First-principles data

AM05 run on rock salt InN finished: bulk modulus = 174 GPa; vs lab value: bulk modulus = 170 GPa (rocksalt)
DFT-PBE run on Pb2SnSe3 (P-3m1) finished: volume = 29.4 Å³ per atom